When aqueous [CoI2(H2O)4] (octahedral, quartet) is calculated with B3LYP-D4/C-PCM with 12 explicit outer waters, the Co–I bond length (avg.) is 2.941 Å, the mean bond length ⟨Co–O$_w$⟩ is 2.111 Å, the number of H-bonds donated by the solute to the outer waters is 7 and the no. of H-bonds accepted from outer H₂O is 5.